Computed values

Task: estimate the r²SCAN result for a (10-1)-oriented SnBeAsP surface (space group No. 9).
Answer: surface energy 0.95 J/m^2

Task: estimate the PBEsol result for the (210) surface of TlPaO3 (space group Pm-3m).
Answer: surface energy 0.92 J/m^2

Task: estimate the r²SCAN result for a (11-24)-oriented BiCaKCl₆ surface (space group No. 163).
Answer: surface energy 0.22 J/m^2

Task: estimate the r²SCAN result for a (010)-oriented SnCu₂Se₂S surface (space group No. 36).
Answer: surface energy 0.32 J/m^2

Q: What does r²SCAN give for a (001)-oriented GdLa₂Si₂ surface (space group No. 127)?
A: The surface energy is 1.18 J/m^2.

Q: What does r²SCAN give for a (0001)-oriented ZnGeTeO₆ surface (space group No. 149) (remark: may be polar)?
A: The surface energy is 1.84 J/m^2.

Q: What does r²SCAN give for a (100)-oriented zircon-type yttrium arsenate surface?
A: The surface energy is 0.71 J/m^2.

Q: What does r²SCAN give for a (11-21)-oriented RuHf₆Sb₂ surface (space group No. 189)?
A: The surface energy is 1.66 J/m^2.